Calculated properties

DFT-HSE06 gives Ge2S3 in R-3, rhombohedral a theoretical band gap of 0.8 eV.
DFT (LDA) gives PdAg in P-6m2, hexagonal a mean atomic volume of 15 Å3/atom.
DFT-r2SCAN gives SrAgSi in P63/mmc, hexagonal a mean atomic volume of 25 Å3/atom.
DFT-PBEsol predicts that La2LuAlO6 in R-3 has a bulk modulus B_0 of 165 GPa.
r2SCAN+D3(BJ) predicts that Pt3SSe2Te3 in P3m1, trigonal (+3% uniaxial strain along [1-100]) (remark: without LO-TO splitting) has a highest phonon wavenumber at q = 0 (without LO–TO splitting) of 276 1/cm.
DFT-PBEsol gives B2NP in Pmn21, orthorhombic an isotropic shear modulus μ (Hill approximation) of 204.2 GPa, a modulus of elasticity (Hill average) of 471.8 GPa, a Poisson's ratio (Voigt–Reuss–Hill average) of 0.155, a H_V (empirical estimate) of 30.83 GPa and a speed of sound (longitudinal, polycrystalline) of 12.44 km s⁻¹.
DFT-PBEsol gives ordered W0.5Mo1.5Ta in Cmm2, orthorhombic (remark: without LO-TO splitting) a highest phonon wavenumber at q = 0 (without LO–TO splitting) of 255 1/cm.
DFT-HSE06 gives Ba2AlTaO6 in Fm-3m, cubic a mean atomic volume of 13 Å3/atom.
DFT-HSE06 predicts that CrRh2Sn in I4/mmm has an E_form of -0.6 eV per atom.
optB88-vdW gives BiSbTe2Br2 in Pm, monoclinic a mean atomic volume of 35 Å3/atom.
DFT-r2SCAN gives Pb2CGe in P3m1, trigonal an E_form of 1.0 eV per atom.
PET-OMAD-S (machine-learned potential) gives MgHfSb in P4/nmm an elastic stiffness coefficient c44 of 28.67 GPa, a Poisson's ratio (Voigt–Reuss–Hill average) of 0.298, a speed of sound (longitudinal, polycrystalline) of 3.793 km s⁻¹, a polycrystalline shear wave velocity of 2.034 km s⁻¹ and a Debye temperature (elastic) of 240.1 K.
DFT (LDA) gives AlB2-type MnB2 an E_form of -0.3 eV per atom. In experiments on MnB2 (P6/mmm), the formation enthalpy is -94.14 kJ/mol (298 K).
DFT-r2SCAN gives Cd7S4Se3 in Imm2 a hole effective mass (harmonic mean over directions) of 0.319 m_0.
PET-OMat-S (machine-learned potential) gives Cs2TeBr4I2 in I4/mmm, tetragonal an E_form of -1.2 eV per atom.
DFT-PBEsol gives Hg2SeTe in I-42d a wavenumber of the lowest-lying optical phonon at the Brillouin zone centre (negative if imaginary) of 18.30 1/cm.